Calculated properties

r2SCAN+rVV10 gives CsNa2BO3 (No. 59) a density of 4.00 g/cm3, an E_compound − E_competing phases of -25 meV/atom and a cohesive energy Ec of 4.73 eV atom⁻¹.